{"compound": "missing Si atom close to the HfSiO4/Si(001) heterointerface", "system": "HfSiO4/Si(001) interface 1 at the upper face of the Si, 1.8 Å deep in Si, site with Si coordination number 4", "method": "TASK", "remark": "one site in one model; the defect moves or rebonds away from this site; includes a wider rearrangement of the stack; the same calculation in HSE06 missed its lab check", "transition level above valence band of Si (+1/0) [eV]": 0.53}